- orthorhombic NaSrI₂Br(121) surface (Pnma, #62): r²SCAN ionisation energy 6.55 eV
- chalcopyrite BeSiP₂(110) surface: r²SCAN ionisation energy 5.85 eV
- LiAlGe6 (P-1), (01-1) surface: r2SCAN+rVV10 ionisation energy 4.42 eV
- trigonal Ni₂MnCl₆(0001) surface (P3̄m1, #164): r2SCAN+U+rVV10 ionisation energy 7.13 eV
- orthorhombic Ge₃P₄(100) surface (Pnma, #62): r²SCAN ionisation energy 5.50 eV
- monoclinic Sc₂SnS₅(100) surface (C2/m, #12): r²SCAN ionisation energy 6.63 eV
- rhombohedral Y₇ScO₁₂(0001) surface (R3̄, #148): r²SCAN ionisation energy 4.93 eV
- triclinic Ca₆Pd₃PtO₁₂(101̄) surface (P1̄, #2): r²SCAN ionisation energy 3.76 eV
- wurtzite beryllium oxide(101̄0) surface (P6₃mc, #186): r2SCAN+rVV10 ionisation energy 7.38 eV
- orthorhombic YSb₃S₆(010) surface (Pmn2₁, #31): r²SCAN ionisation energy 5.54 eV
- monoclinic Cr₂TiO₅(101̄) surface (C2/c, #15): r2SCAN+U ionisation energy 6.07 eV
- monoclinic RbIrNbO₆(010) surface (Cm, #8): r²SCAN ionisation energy 6.85 eV
- orthorhombic VTcN₄H₄(001) surface (Pbcm, #57): r2SCAN+rVV10 ionisation energy 2.83 eV
- cubic Zn₄As₂Br₃(111) surface (Pa3̄, #205): r²SCAN ionisation energy 6.06 eV
- hexagonal KAcS₂(0001) surface (P6₃/mmc, #194): r2SCAN+rVV10 ionisation energy 3.02 eV
- orthorhombic Tl₂Sb₂O(PO₄)₂(100) surface (P2₁2₁2, #18): r²SCAN ionisation energy 6.04 eV
- rhombohedral KErO₂(101̄4) surface (R3̄m, #166): r²SCAN (remark: 4f levels left out) ionisation energy 4.07 eV
- monoclinic Sb₄SeS₆(001) surface (P2, #3): r2SCAN+rVV10 ionisation energy 5.56 eV
- lithium niobite (LiNbO₂), (0001)-oriented surface: r²SCAN ionisation energy 1.30 eV
- rhombohedral LuBiO₃(0001) surface (R3̄, #148): r²SCAN ionisation energy 4.05 eV
- zinc-blende manganese sulfide(110) surface: r²SCAN ionisation energy 5.78 eV
- monoclinic ordered Hf₀.₂₅Ti₀.₇₅O₂(010) surface (Cm, #8): r2SCAN+rVV10 ionisation energy 7.15 eV
- tetragonal ordered BeTe₀.₅Se₀.₅(102) surface (I4̄2d, #122): r2SCAN+rVV10 ionisation energy 5.83 eV
- orthorhombic Sc₂O₃ (scandium oxide) (Pna2₁, #33), (120)-oriented surface: r²SCAN ionisation energy 6.21 eV